Simulation summary

| crystal | symmetry | method | result |
|---|---|---|---|
| AgZnF6 | #148 | DFT (r2SCAN) | single-crystal elastic constant C11 52.3 GPa; single-crystal elastic constant C12 -0.5 GPa; single-crystal elastic constant C13 30.1 GPa; single-crystal elastic constant C33 81.1 GPa; single-crystal elastic constant C44 41.4 GPa; single-crystal elastic constant C14 -19.1 GPa |
| Bi2Hg3S2Cl8 | #12 | r²SCAN+rVV10 | single-crystal elastic constant C11 54.2 GPa; single-crystal elastic constant C12 27.2 GPa; single-crystal elastic constant C13 25.5 GPa; single-crystal elastic constant C22 50.3 GPa; single-crystal elastic constant C23 21.0 GPa; single-crystal elastic constant C33 44.7 GPa |
| Zr2Se3 | #11 | DFT (r2SCAN) | single-crystal elastic constant C46 11.5 GPa |
| CuMoO4 | #2 | DFT (r2SCAN) | single-crystal elastic constant C44 45.2 GPa; single-crystal elastic constant C55 32.6 GPa; single-crystal elastic constant C66 43.4 GPa; single-crystal elastic constant C14 -4.9 GPa; single-crystal elastic constant C15 13.3 GPa; single-crystal elastic constant C16 10.7 GPa |